Computed values

Task: estimate the HSE06 result for cubic CaMg3Si2 (Pn-3m, cubic).
Answer: energy of mixing from Mg2Si and Ca2Si in the Fm-3m structure 72.80 meV/atom